Simulation summary

transition-state theory on HSE06-D3(BJ)//r2SCAN+rVV10 (no better than guessing on published processes) gives the initial uptake of Mo(C6H6)2 with no inhibitor on Cu2O(100) model of Cu native oxide with 5.6 bridging OH nm⁻² compared with amorphous SiO2 with 4.1 OH nm⁻² (precursor partial pressure 10 Pa) (remark: r2SCAN+rVV10 missed its lab check on sticking probabilities; first steps on ideal surfaces, not a film's selectivity; one patch of a glass that a learned potential made; the limits are for a further step that takes 1 s or no time; the slab has a lower form; this approach missed its lab check on selectivity; uptake on SiO2 may be too low; uptake on oxidised Cu may be too low) a lower limit of log10 of the uptake rate on oxidized Cu over that on SiO2 at 150 °C of -7.0, a lower limit of log10 of the uptake rate on oxidized Cu over that on SiO2 at 250 °C of -5.4, a lower limit of log10 of the uptake rate on oxidized Cu over that on SiO2 at 350 °C of -4.3, an upper bound on log10(r_ox-Cu/r_SiO2) at 150 °C of -4.4, an upper bound on log10(r_ox-Cu/r_SiO2) at 250 °C of -0.7 and an upper bound on log10(r_ox-Cu/r_SiO2) at 350 °C of 1.8.